- CsNaTeCl6 [#149]: hybrid DFT (HSE06) theoretical electronic band gap 3.92 eV